DFT results

Task: estimate the RPBE ΔSCF on r²SCAN+rVV10 geometries result for a Pt atom (in C9H15Pt; bonded to 8 C) of the adsorbed product of the step Pt(MeCp)Me3 → C9H15Pt* + H* (Pt(MeCp)Me3 dissociates at a C-H bond of the ring's methyl) on Ir(111), with a quarter layer of O in fcc hollows (2×2) (coverage 0.98 per nm²) (remark: not checked against measurements; the product may have lower forms; less sure for a transition metal in a compound).
Answer: core-level Pt 4f7/2 binding-energy shift (relative to Pt bonded to 8 C in gaseous Pt(MeCp)Me3, after adding the adsorbate-free surface's work function) -0.08 eV

Q: What does PBEsol ΔSCF on r²SCAN+rVV10 geometries give for a Pt atom (bonded to 4 C, and to Si of the surface) of intact adsorbed Pt(MeCp)Me3 on pristine NiSi(010) in the Pnma setting with b as the smallest lattice parameter (areal coverage of 0.89 per square nanometer) (remark: not checked against measurements; the thin slab distorts; the surface is metastable, as it has a lower form; partly dissociated, with a bond stretched by over 18%; at best metastable, as a reacted form is lower; less sure for a transition metal in a compound)?
A: The core-level Pt 4f7/2 binding-energy shift (relative to Pt bonded to 8 C in gaseous Pt(MeCp)Me3, after adding the adsorbate-free surface's work function) is -1.26 eV.

Q: What does RPBE ΔSCF on r²SCAN+rVV10 geometries give for a Pt atom (in C8H13Pt; bonded to 3 C, and to 3 Mo of the surface) of the adsorbed product of the step Pt(MeCp)Me3 → Pt(MeCp)Me2* + Me* on bare Mo(110) surface (areal coverage of 0.89 per square nanometer) (remark: not checked against measurements; the product may have lower forms; less sure for a transition metal in a compound)?
A: The core-level Pt 4f7/2 binding-energy shift (relative to Pt bonded to 8 C in gaseous Pt(MeCp)Me3, after adding the adsorbate-free surface's work function) is -2.19 eV.

Task: estimate the RPBE ΔSCF on r²SCAN+rVV10 geometries result for a Pt atom (in C9H15Pt; bonded to 8 C) of the adsorbed product of the step Pt(MeCp)Me3 → C9H15Pt* + H* (Pt(MeCp)Me3 dissociates at a C-H bond of the ring's methyl) on bare Ru(0001) surface (areal coverage of 0.99 per square nanometer) (remark: not checked against measurements; the product may have lower forms; a charge-transfer final state, so the main line may lie higher; less sure for a transition metal in a compound).
Answer: core-level Pt 4f7/2 binding-energy shift (relative to Pt bonded to 8 C in gaseous Pt(MeCp)Me3, after adding the adsorbate-free surface's work function) -0.53 eV